compound  symmetry  theory  lowest optical phonon at the zone centre (negative if imaginary) [cm⁻¹]
Au6 Cu3 Ga2  P-1  DFT (PBEsol)  25.49